Calculated properties

crystal	symmetry	method	result
Ti2SiN	R-3m, rhombohedral	rVV10	formation enthalpy -1.07 eV atom⁻¹
MnFe3	P63/mmc, hexagonal	r2SCAN	D(E) averaged from about 0.2 eV below to about 0.2 eV above E_F 0.672 states/eV per atom; electron spin polarization in an energy window around E_F -57.97 %; highest spin magnetic moment among all atomic sites 3.810 Bohr magnetons
In4AuSbAs4	Imm2, orthorhombic	r2SCAN	mean separation ⟨d⟩ between arsenic and its 4 closest neighbors 2.629 Å
RuNi2Ag	R-3m, rhombohedral	r2SCAN	formation enthalpy 0.27 eV atom⁻¹